Computed values

Formula & Case & Theory & Final count of defect atoms (interstitials + shifted atoms + antisites) & Number of atoms relocated to another lattice site of their own species & Final PKA displacement [Å] \\
\hline
Sb2Te3 & recoiling Sb atom, tetradymite structure, bonded to 6 Te, 140-atom cell at 0 K, at r2SCAN+rVV10's lattice, kicked along [-0.84 1 -0.16 -0.28], 14° from pointing at a bonded neighbour, on a line that passes 0.8 Å from the Te atom 3.1 Å ahead, one trajectory after a recoil of 10.9 eV & r²SCAN molecular dynamics & 1 & 0.00 & 0.1 \\